{"compound": "melt-quenched amorphous InGaZnO₄ (quench rate 270 K/ps)", "system": "In atom (neighbours O at 2.06, 2.09, 2.09, 2.18 and 2.51 Å; nearest metal Zn at 3.03 Å; 3.67 Å from the defect) at an O vacancy (charge +1; the missing O was bonded to 1 In and 2 Ga; nearest metals Ga at 1.5 Å, Ga at 1.7 Å, In at 2.4 Å, In at 3.4 Å and In at 3.7 Å)", "method": "LAK on r²SCAN geometries", "remark": "a learned potential made the glass; this form is never the stable one in HSE06", "net s spin on the atom (in its PAW sphere) [electrons]": 0.001, "net p spin on the atom (in its PAW sphere) [electrons]": 0.000, "net d spin on the atom (in its PAW sphere) [electrons]": 0.000}